ReCs2F2I4 (space group I4/mmm) by r2SCAN meta-GGA → ΔH_f -1.57 eV/atom
Ir2Sc4Li (space group R-3m) by PET-OMat-S (machine-learned potential) → ΔH_f -0.70 eV/atom
CaCu2S2 (space group P-3m1) by RPA@r2SCAN → ΔH_f -1.18 eV/atom
L12 Pd3Cr (space group Pm-3m) by HSE06 hybrid DFT (remark: doubtful: it includes the strain energy of another functional's geometry) → ΔH_f -0.23 eV/atom
Ga4InNAs4 (space group R3m) by PET-MAD-S 1.6 (machine-learned potential) → ΔH_f -0.34 eV/atom
PtAsS (space group P213) by BEEF-vdW → ΔH_f -0.37 eV/atom
SnTl2Se3 (space group P-1) by DFT (PBEsol) → ΔH_f -0.34 eV/atom
La2CrRu3P4 (space group P-4m2) by HSE06 hybrid DFT (remark: doubtful: it includes the strain energy of another functional's geometry) → ΔH_f -1.05 eV/atom
HgPb2Sn2Te5 (space group Cm) by SCAN+rVV10 (remark: doubtful: it includes the strain energy of another functional's geometry) → ΔH_f -0.23 eV/atom
Ni2Cu2RhTa (space group Imm2) by optB88-vdW (remark: doubtful: it includes the strain energy of another functional's geometry) → ΔH_f -0.18 eV/atom
CaGeSe2 (space group Fd-3m) by vdW-DF3-opt2 → ΔH_f -1.13 eV/atom
PtB2SiO6 (space group R-3) by r2SCAN meta-GGA → ΔH_f -1.95 eV/atom
ordered Sr0.5Ca0.5HfO3 (space group Pmn21) by SevenNet-0 (machine-learned potential) → ΔH_f -3.43 eV/atom
Sn3Cd2S5 (space group R3m) by HSE06 hybrid DFT (remark: doubtful: it includes the strain energy of another functional's geometry) → ΔH_f -0.46 eV/atom
ordered Ga0.5Al0.5As (space group P3m1) by r2SCAN meta-GGA → ΔH_f -0.53 eV/atom
ZnScMg2 (space group I4/mmm) by r2SCAN+rVV10 (remark: doubtful: it includes the strain energy of another functional's geometry) → ΔH_f -0.20 eV/atom
Ni3Co3Mo4 (space group P3m1) by DFT (PBEsol) → ΔH_f 0.23 eV/atom
In4Ga3AlP8 (space group P-4m2) by DFT (PBEsol) → ΔH_f -0.30 eV/atom
Ga4Au4PdNi3Pt4 (space group I4mm) by PET-OMat-S (machine-learned potential) → ΔH_f -0.30 eV/atom
In6AgZnAu4Y4Sr2 (space group Imm2) by HSE06 hybrid DFT → ΔH_f -0.67 eV/atom
ZnAg2SiTe4 (space group I-4) by r2SCAN meta-GGA → ΔH_f -0.24 eV/atom
PdCaSb (space group P63/mmc) by MS1 (remark: doubtful: it includes the strain energy of another functional's geometry) → ΔH_f -0.92 eV/atom
ScLuH2Br4 (space group P-62m) by r2SCAN+D3(BJ) → ΔH_f -1.74 eV/atom
CdKRbO2 (space group I4mm) by PBEsol+D3(BJ) → ΔH_f -1.25 eV/atom
Rh2MnGe4 (space group P4/mmm) by SevenNet-l3i5 (machine-learned potential) → ΔH_f -0.25 eV/atom
Mn6LuSe8 (space group Fm-3m) by r2SCAN meta-GGA (remark: not the ground state) → ΔH_f -0.75 eV/atom
Sb4Se3 (space group R-3m) by MS0 (remark: doubtful: it includes the strain energy of another functional's geometry) → ΔH_f -0.12 eV/atom
AlGaS2Se (space group Cmc21) by rev-vdW-DF2 → ΔH_f -0.91 eV/atom
Ti2N2S (space group P-3m1) by DFT-LDA (remark: doubtful: it includes the strain energy of another functional's geometry) → ΔH_f -1.72 eV/atom
PbMg6O8 (space group Fm-3m) by r2SCAN meta-GGA → ΔH_f -2.51 eV/atom
Ag2BiPO6 (space group C2/m) by HSE06 hybrid DFT → ΔH_f -1.14 eV/atom
Ga3S4 (space group C2/m) by r2SCAN meta-GGA → ΔH_f -0.60 eV/atom